Simulation summary

According to r²SCAN+D4, Al5As4In2P3 in R3m, rhombohedral (-1.5% uniaxial deformation along [0001]) has an elastic strain energy of 2.221 meV atom⁻¹ and a uniaxial tensile stress (negative in compression) of -2.047 GPa.
At the SCAN level, MgNOSc in P4/mmm, tetragonal (-2.4% uniaxial deformation along [001]) shows an elastic strain energy of 7.283 meV atom⁻¹ and a uniaxial tensile stress (negative in compression) of -9.299 GPa.
At the PET-OMat-S (machine-learned potential) level, AlN3Y2 in Immm, orthorhombic ((010) biaxial strain, ε = +0.8%) shows an elastic strain energy of 1.760 meV atom⁻¹ and an average of the two in-plane principal stresses (tension taken as positive) of 2.632 GPa.
At the PBEsol level, CsCuK4O2Se in P4/mmm, tetragonal (+1.5% strain along [001], no Poisson relaxation) shows an elastic strain energy of 1.164 meV atom⁻¹ and a uniaxial tensile stress (negative in compression) of 0.845 GPa.
At the SCAN+rVV10 level, Mg3O4Zn in Cmmm, orthorhombic ((001) biaxial strain, ε∥ = +2%, ε⊥ = 0) shows an elastic strain energy of 9.773 meV atom⁻¹ and an average of the two in-plane principal stresses (tension taken as positive) of 8.254 GPa.
According to r2SCAN, Ba3C8Sr in C2, monoclinic (shear strain of +1.8% between the [100] and [010] directions) has an elastic strain energy of 0.654 meV atom⁻¹ and a shear stress component of 0.518 GPa.
At the MEAM (force field) level, PdY in Cmcm, orthorhombic (-2.4% uniaxial deformation along [010]) shows an elastic strain energy of 7.965 meV atom⁻¹ and a uniaxial tensile stress (negative in compression) of -4.973 GPa.
According to PBEsol, wurtzite SZn (-2.4% strain along [11-20], no Poisson relaxation) has an elastic strain energy of 4.870 meV atom⁻¹ and a uniaxial tensile stress (negative in compression) of -3.177 GPa.